Crystal	Space group	Functional	Remark	Result
Ti2Ir3Al2	R-3m, No. 166	r²SCAN	-	absorptive part of the interband relative permittivity at 3 eV 20; absorptive part of the interband relative permittivity at 5 eV 11
C8H9NO2S	P-1, No. 2	r2SCAN+rVV10	-	average Bader volume of C 9.7 Å^3; average Bader volume of H 4.8 Å^3; average Bader volume of O 16.7 Å^3; average Bader volume of N 13.4 Å^3; average Bader volume of S 26.2 Å^3
Hf6CuAs2	P-62m, No. 189	r²SCAN	metallic, and in good metals electrons carry most of the heat	bulk-to-shear modulus ratio 1.80; compressional wave velocity 4.43 km s⁻¹; transverse acoustic velocity 2.50 km s⁻¹; mean sound velocity vm 2.78 km s⁻¹; Debye temperature 311 K; amorphous limit of the lattice thermal conductivity 0.74 W/m·K
Na2V3F8	C2/m, No. 12	r2SCAN+U shifted to the HSE06 gap	-	refractive index n at 589 nm for polarisation normal to (100) 1.45; refractive index along the b axis at 589 nm 1.49; refractive index for 589 nm light polarised parallel to the c-axis 1.49
ThHf2N4	Cmcm, No. 63	r²SCAN	-	CIELAB lightness L* 61; CIELAB a* 0.00; b* value -1; colour coordinate C* (CIELAB) 1
PtGaF6	P-1	r²SCAN	-	elastic stiffness constant C44 50.1 GPa; elastic stiffness constant C55 56.4 GPa; elastic stiffness constant C66 33.0 GPa; elastic stiffness constant C14 24.3 GPa; elastic stiffness constant C15 -11.3 GPa; elastic stiffness constant C16 4.3 GPa
C12H13Br2N3Pd	P-1	r2SCAN+rVV10	-	cell volume per atom 10.8 Å^3/atom
Ba4Ag2Mn2O2(AsO3)(AsO4)3	P1, No. 1	r2SCAN+U	-	average Bader volume of Ag 19.1 Å^3; average Bader volume of Ba 24.6 Å^3; average Bader volume of Mn 7.9 Å^3; average Bader volume of As 10.4 Å^3; average Bader volume of O 14.5 Å^3
Mn2AlSi	Pmmm	r²SCAN	-	resistivity × MFP, worst axis 34.0 ×10⁻¹⁶ Ω m²
Sr2PdAgAl4	Amm2, No. 38	r²SCAN	-	cell volume per atom 23.1 Å^3/atom
Y5ScCu6	Immm, No. 71	r²SCAN	-	CIELAB lightness L* 70; CIELAB a* 0.00; b* value 9; colour coordinate C* (CIELAB) 9
UFeSi	Pnma	r²SCAN	-	number of 3p electrons per silicon atom in filled states 2.7; centroid of the occupied Si 3p PDOS (EF = 0) -3.12 eV
Ba2CaRhO6	Fm-3m, No. 225	r²SCAN	-	∂Eg/∂p 7.1 meV/GPa; computed band gap volume deformation potential -0.84 eV; computed volume deformation potential of the minimum direct band gap -0.84 eV; d(log moment)/d(log volume) 0.16; B 119 GPa
Y3PtO	Cmcm, No. 63	r²SCAN	-	C_abs/V of a small sphere in water (400–700 nm) 27 μm²/μm³; C_abs/V of a small sphere in water (700–1350 nm) 7.1 μm²/μm³
KCoNp2S4	Cmcm, No. 63	r²SCAN	-	energy above hull (E_hull) 41 meV per atom; cohesive energy 4.96 eV per atom; density 6.03 g/cm³; heat of formation with spin-orbit effects included -1.648 eV per atom
C6H10Cl2N2	P-1, No. 2	r2SCAN+rVV10 shifted to the HSE06 gap	-	threshold energy for direct absorption of 1 per micrometer 4.13 eV; computed optical absorption onset relative to Eg 0.04 eV; threshold energy for direct absorption of 10 per micrometer 4.47 eV; α at 589 nm (direct transitions only) 0.00 per μm; maximum theoretical PV efficiency for a 0.5-micrometer-thick absorber (direct absorption only) 0.0 %
Sr8Mg2Ga	C2/m	r²SCAN	-	magnetic moment 0.08 μB per atom
LaRhAs	P-6m2, No. 187	r²SCAN	-	EFG tensor eigenvalue Vzz for As -3.59 ×10²¹ V/m²; As quadrupolar asymmetry parameter ηQ 0.00; abs(CQ) for As 27.0 MHz; maximum arsenic nuclear quadrupole resonance (NQR) frequency 13.5 MHz
TiVAl	P63/mmc, No. 194	r²SCAN	metallic, and in good metals electrons carry most of the heat	bulk-to-shear modulus ratio 1.33; compressional wave velocity 7.15 km s⁻¹; transverse acoustic velocity 4.38 km s⁻¹; mean sound velocity vm 4.83 km s⁻¹; Debye temperature 576 K; amorphous limit of the lattice thermal conductivity 1.4 W/m·K
CsAgYCl6	C2	r2SCAN+rVV10	-	conduction-band effective mass 22.00 m_e
La2YInC	P4/mmm, No. 123	r²SCAN	-	density of states at the Fermi energy 0.35 per eV per atom
HfPt6In	P4/mmm, No. 123	r²SCAN	-	DOS at the Fermi level (SOC included) 0.50 per eV per atom
Y2AgSi3	Imm2, No. 44	r²SCAN	-	average Bader volume of Y 16.0 Å^3; average Bader volume of Ag 23.5 Å^3; average Bader volume of Si 21.3 Å^3
C8H16N6O6S2	P-1, No. 2	r2SCAN+rVV10	-	average partial charge on carbon by Bader partitioning 0.42 e; average partial charge on hydrogen by Bader partitioning 0.40 e; average partial charge on oxygen by Bader partitioning -1.41 e; average partial charge on nitrogen by Bader partitioning -1.33 e; average partial charge on sulfur by Bader partitioning 3.39 e